First-principles data

[PET-MAD-S 1.6 (machine-learned potential)] SnSi4C3Ge2 (P3m1), neutral V_Ge (4-fold site), 30-atom supercell, referenced to the pure elements: formation energy = 0.58 eV
[rSCAN] Ge3Si (P3m1), neutral Li_i, Ge-rich limit, 36-atom supercell: formation energy = 0.26 eV